Simulation summary

r²SCAN gives rhombohedral NaPaO3 (#148) a theoretical density of 6.39 g cm⁻³, an energy above the lowest-energy combination of other phases of 81 meV atom⁻¹ and a cohesive energy of the solid of 6.43 eV/atom. r²SCAN predicts that MoNF (Pmma) has a theoretical density of 6.23 g cm⁻³, an energy above the lowest-energy combination of other phases of 138 meV atom⁻¹, a cohesive energy of the solid of 5.10 eV/atom and an electronic density of states at the Fermi level N(EF) of 0.29 per eV per atom. r²SCAN+rVV10 predicts that triclinic Ta49As6Se17 (#1) has a theoretical density of 13.32 g cm⁻³, an energy above the lowest-energy combination of other phases of 40 meV atom⁻¹, a cohesive energy of the solid of 7.04 eV/atom and an electronic density of states at the Fermi level N(EF) of 0.42 per eV per atom. r²SCAN gives rhombohedral Ba6Pd5 (#148) a theoretical density of 6.61 g cm⁻³, an energy above the lowest-energy combination of other phases of 76 meV atom⁻¹, a cohesive energy of the solid of 3.45 eV/atom and an electronic density of states at the Fermi level N(EF) of 0.46 per eV per atom. r²SCAN gives Ti4Si2N3 (P63/mmc) a theoretical density of 4.63 g cm⁻³, an energy above the lowest-energy combination of other phases of 87 meV atom⁻¹, a cohesive energy of the solid of 6.11 eV/atom and an electronic density of states at the Fermi level N(EF) of 0.44 per eV per atom. r²SCAN gives trigonal Li6Hg3Al4SiS14 (#143) a theoretical density of 3.47 g cm⁻³, an energy above the lowest-energy combination of other phases of 29 meV atom⁻¹ and a cohesive energy of the solid of 3.68 eV/atom. r²SCAN predicts that Lu2HfO4S (R-3m) has a theoretical density of 9.55 g cm⁻³ and a cohesive energy of the solid of 7.20 eV/atom. r²SCAN+U gives K2CuNiO4 (Pmn21) a theoretical density of 3.18 g cm⁻³ and an energy above the lowest-energy combination of other phases of 13 meV atom⁻¹. r²SCAN+rVV10 predicts that Tm2InTe (Cmcm) has a theoretical density of 8.92 g cm⁻³, an energy above the lowest-energy combination of other phases of -25 meV atom⁻¹ and an electronic density of states at the Fermi level N(EF) of 0.45 per eV per atom. r²SCAN gives trigonal Ti2FeCo3GaGe (#156) a theoretical density of 7.35 g cm⁻³, an energy above the lowest-energy combination of other phases of 225 meV atom⁻¹, a cohesive energy of the solid of 4.63 eV/atom and an electronic density of states at the Fermi level N(EF) of 0.56 per eV per atom. r²SCAN gives monoclinic Ta3Ir12Ge2 (#11) a theoretical density of 19.45 g cm⁻³, an energy above the lowest-energy combination of other phases of 55 meV atom⁻¹, a cohesive energy of the solid of 7.44 eV/atom and an electronic density of states at the Fermi level N(EF) of 0.43 per eV per atom. r²SCAN gives Fe2VAl (Fm-3m) a theoretical density of 6.96 g cm⁻³, an energy above the lowest-energy combination of other phases of -43 meV atom⁻¹ and a cohesive energy of the solid of 4.66 eV/atom. HSEsol gives rhombohedral AgIn27As27I (#146) a theoretical density of 5.76 g cm⁻³ and an energy above the lowest-energy combination of other phases of 50 meV atom⁻¹. r²SCAN+rVV10 gives monoclinic Rb2C10Te3 (#10) a theoretical density of 3.66 g cm⁻³, an energy above the lowest-energy combination of other phases of 51 meV atom⁻¹, a cohesive energy of the solid of 5.99 eV/atom and an electronic density of states at the Fermi level N(EF) of 0.09 per eV per atom. Experiment gives PbWO4 (I41/a) a density of 8.2 g/cm³ (single crystal). r²SCAN predicts that scheelite-type PbWO4 (I41/a) has a theoretical density of 8.36 g cm⁻³, an energy above the lowest-energy combination of other phases of -66 meV atom⁻¹ and a cohesive energy of the solid of 5.78 eV/atom. GGA-PBEsol predicts that Cs7LaIr6O21 (P63/mmc) has a theoretical density of 7.03 g cm⁻³ and an energy above the lowest-energy combination of other phases of -13 meV atom⁻¹. r²SCAN predicts that tetragonal Ba4Zr3TiO12 (#123) has a theoretical density of 6.14 g cm⁻³, an energy above the lowest-energy combination of other phases of 12 meV atom⁻¹ and a cohesive energy of the solid of 6.74 eV/atom. r²SCAN predicts that triclinic Ba6V12O35(O2) (#1) has a theoretical density of 3.96 g cm⁻³ and an energy above the lowest-energy combination of other phases of 21 meV atom⁻¹. GGA-PBEsol gives trigonal Bi2Se (#164) a theoretical density of 8.94 g cm⁻³ and an electronic density of states at the Fermi level N(EF) of 0.15 per eV per atom. r²SCAN predicts that monoclinic NaCuHfSe3 (#11) has a theoretical density of 6.22 g cm⁻³, an energy above the lowest-energy combination of other phases of -19 meV atom⁻¹ and a cohesive energy of the solid of 4.38 eV/atom. r²SCAN gives monoclinic TiNiPt3Zn3 (#6) a theoretical density of 13.17 g cm⁻³, an energy above the lowest-energy combination of other phases of 88 meV atom⁻¹, a cohesive energy of the solid of 4.44 eV/atom and an electronic density of states at the Fermi level N(EF) of 0.40 per eV per atom. r²SCAN predicts that YIn2SbO7 (Cmcm) has a theoretical density of 6.69 g cm⁻³, an energy above the lowest-energy combination of other phases of 10 meV atom⁻¹ and a cohesive energy of the solid of 5.12 eV/atom. r²SCAN gives Al2PI3 (I-42d) a theoretical density of 3.95 g cm⁻³, an energy above the lowest-energy combination of other phases of 60 meV atom⁻¹ and a cohesive energy of the solid of 3.09 eV/atom. r²SCAN gives ScTi5N3 (Imma) a theoretical density of 4.60 g cm⁻³, an energy above the lowest-energy combination of other phases of 49 meV atom⁻¹, a cohesive energy of the solid of 6.06 eV/atom and an electronic density of states at the Fermi level N(EF) of 0.48 per eV per atom. r²SCAN predicts that trigonal Mn2CoAs3 (#164) has a theoretical density of 6.75 g cm⁻³, an energy above the lowest-energy combination of other phases of 5 meV atom⁻¹, a cohesive energy of the solid of 3.67 eV/atom and an electronic density of states at the Fermi level N(EF) of 0.33 per eV per atom. r²SCAN+rVV10 predicts that cubic Na2MgCl4 (#227) has a theoretical density of 2.12 g cm⁻³, an energy above the lowest-energy combination of other phases of 39 meV atom⁻¹ and a cohesive energy of the solid of 3.48 eV/atom. r²SCAN gives tetragonal SrCa4O4(O2) (#139) a theoretical density of 3.71 g cm⁻³, an energy above the lowest-energy combination of other phases of 43 meV atom⁻¹ and a cohesive energy of the solid of 5.33 eV/atom. r²SCAN+U predicts that monoclinic SrCa7PbCu7F32 (#3) has a theoretical density of 4.29 g cm⁻³ and an energy above the lowest-energy combination of other phases of 27 meV atom⁻¹. r²SCAN gives monoclinic HfTi2TaAu2N2 (#11) a theoretical density of 12.65 g cm⁻³, an energy above the lowest-energy combination of other phases of 137 meV atom⁻¹, a cohesive energy of the solid of 6.08 eV/atom and an electronic density of states at the Fermi level N(EF) of 0.52 per eV per atom. r²SCANh gives triclinic Lu11AgTa4O28 (#1) (spin-unpolarized) a theoretical density of 9.59 g cm⁻³. r²SCAN predicts that hexagonal Y5Sn3 (#193) has a theoretical density of 5.80 g cm⁻³, an energy above the lowest-energy combination of other phases of -84 meV atom⁻¹, a cohesive energy of the solid of 4.66 eV/atom and an electronic density of states at the Fermi level N(EF) of 0.51 per eV per atom. r²SCAN gives monoclinic La2AlRhO6 (#11) a theoretical density of 7.12 g cm⁻³, an energy above the lowest-energy combination of other phases of 27 meV atom⁻¹ and a cohesive energy of the solid of 6.37 eV/atom.